Ge3Cl2Br4 (P-3m1) by DFT-LDA -> theoretical band gap Eg 2.10 eV
β-tridymite silicon(IV) oxide, +2.4% shear strain between [1-100] and [0001] by LMBJ -> theoretical band gap Eg 9.15 eV [measured: unstrained SiO2 (α-quartz, P3121): band gap = 8.9 eV]